First-principles data

hydroxylated monoclinic ZrO2(-111), with 4.5 bridging OH per nm², surface Zr atom (bonded to 6 O, and to I of the adsorbate; 1.6 Å below the adsorbate-free surface's top heavy atom) beside intact adsorbed EtI, coverage 0.75 per nm²; PBEsol ΔSCF on r²SCAN+rVV10 geometries (remark: its lab check passed, but had no case like this; its calibration, in a metal, may not carry over; less sure for a transition metal in a compound); Zr 3d5/2 core-level binding energy (CLBE, from the surface's pre-adsorption vacuum level, aligned to one measured peak): 185.55 eV